Computed values

Within PET-OMAD-S+D3(BJ) (machine-learned potential), WMoS2Se2 [P-6m2, #187] (+3% isotropic strain within the (0001) plane) (remark: without LO-TO splitting) is found to have a highest-frequency Γ mode without LO–TO splitting of 431 cm⁻¹.